Computed values

LDA run on PtNiNb2 (P2/m, monoclinic), (001)-plane biaxial strain: +0.75% finished: electronic density of states near the Fermi level (within about 0.2 eV) = 0.984 states/eV per atom
vdW-DF2 run on AlNb5C2 (P-6m2, hexagonal) finished: E_form = -0.4 eV/atom